C₁₄H₁₀O₆S (space group P2₁/m, No. 11) was studied in DFT-HSE06, where its calculated minimum direct energy gap equals 4.01 eV and its bandgap calculated with spin–orbit coupling (SOC) equals 3.87 eV.

Within DFT-r2SCAN, Sc5Ge3 (space group P63/mcm) is found to have an average net Bader charge per Sc atom of 1.37 e and an average net Bader charge per Ge atom of -2.21 e.

La₂Pt₂Cu (space group Immm, No. 71) was studied in DFT-r2SCAN, where its imaginary part of the interband dielectric function at 3 eV equals 12 and its imaginary part of the interband dielectric function at 5 eV equals 9.6.

PbVTeO₆ (space group P-31c, No. 163) was studied in r2SCAN shifted to the HSE06 gap, where its energy at which direct absorption first reaches 1 per micrometre equals 2.88 eV, its calculated blueshift of the absorption onset from the bandgap equals 0.03 eV, its energy at which direct absorption first reaches 10 per micrometre equals 4.21 eV, its absorption coefficient at 589 nm from direct transitions equals 0.00 per μm and its ideal solar cell efficiency for a 0.5 μm thick absorber with direct absorption only equals 5.2 %.

Fe₄GeAs₃ (space group Pm, No. 6) was studied in DFT-r2SCAN, where its electric field gradient Vzz at Ge equals -7.37 ×10²¹ V/m², its ηQ(Ge) equals 0.31, its unsigned quadrupole coupling constant (QCC) of Ge equals 34.9 MHz and its highest pure quadrupole resonance frequency of germanium equals 5.78 MHz.

Within DFT-r2SCAN, Sr₅Cu₂N₄ (space group P4/ncc, No. 130) is found to have an E(VB) − E(VB−1) of 0.00 eV.

Within DFT-r2SCAN, ScFeCoP₂ (space group I-4m2, No. 119) is found to have a L* of 74, a CIELAB red-green coordinate a* of -3, a b* of 2 and a CIE 1976 a,b chroma of 4.

Within DFT-r2SCAN, Hf4VRu5 (space group P4/mmm) is found to have a modulus of the V atomic spin moment with SO coupling of 1.12 Bohr magnetons.

Within DFT-r2SCAN, Sc₄InGeN₂ (space group P-6m2, No. 187) is found to have an atomic volume of 16.2 Å³ per atom.

HfZrMnIr (space group F-43m, No. 216) was studied in DFT-r2SCAN, where its formation energy from the elements equals -0.55 eV atom⁻¹.

Within r2SCAN+U, Li2NiNpO6 (space group P1) is found to have a magnetization of 0.11 T.

Mg₂CrH₆ (space group Fm-3m, No. 225) was studied in DFT-r2SCAN, where its average Bader volume of Mg equals 5.8 Å³, its average Bader volume of Cr equals 11.1 Å³ and its average Bader volume of H equals 8.2 Å³.

Sc2MnInC (space group P4/mmm) was studied in DFT-r2SCAN, where its L* equals 74, its CIELAB red-green coordinate a* equals 2, its b* equals 2 and its CIE 1976 a,b chroma equals 3.

La₆Ru₂Au (space group C2/m, No. 12) was studied in DFT-r2SCAN, where its rigidity modulus equals 16.0 GPa, its Young's modulus of elasticity equals 42.1 GPa, its Poisson ratio equals 0.32, its D_calc equals 8.07 g cm⁻³, its incompressibility K equals 37.6 GPa and its universal anisotropy equals 0.63.

Within DFT-r2SCAN, Na₃PaHf₂Se₆ (space group C2/m, No. 12) is found to have an atomic volume of 23.4 Å³ per atom.

Within DFT-r2SCAN, KYbP3O9 (space group P-6c2) is found to have an atomic volume of 15.1 Å³ per atom.